DFT results

Task: estimate the r2SCAN + a Boltzmann size-effect model result for Ta3B2 (space group P4/mbm) ((001) top surface, current in that plane and perpendicular to [100], single crystal with fully diffuse surfaces) (remark: not checked against measurements; its bulk resistivity comes from a calculation that missed its lab check).
Answer: electrical resistivity at T = 295 K for a square cross-section interconnect line with 5 nm width 58.1 μΩ·cm, electrical resistivity at T = 295 K for a square cross-section interconnect line with 10 nm width 34.4 μΩ·cm and electrical resistivity at T = 295 K for a square cross-section interconnect line with 20 nm width 22.3 μΩ·cm

Q: What does PW6B95-D3(BJ)//ωB97X-D3(BJ) give for the reactant complex of the gas-phase abstraction Ru(EtCp)2 + OH → Ru(cyclo[C(CHCH3)CHCHCHCH])(EtCp) + H2O (doublet) (remark: not checked against measurements)?
A: The enthalpy relative to the separated reactants at 298 K is -22.0 kJ/mol.